Crystal & System & Method & Remark & Lowest single-hop barrier (charge +1, Cl moves to another place) [eV] \\
\hline
low-density amorphous InGaZnO$_{4}$ (5.24 g/cm³) with one O atom replaced by Cl & mean over sites & DD-PBE0 & a learned potential made the glass; not checked against measurements; only 4 of 8 sites gave a value; a lower hop is often missed; one hop doesn't show how mobile it is; the sites that gave a value needn't be typical & 1.54 \\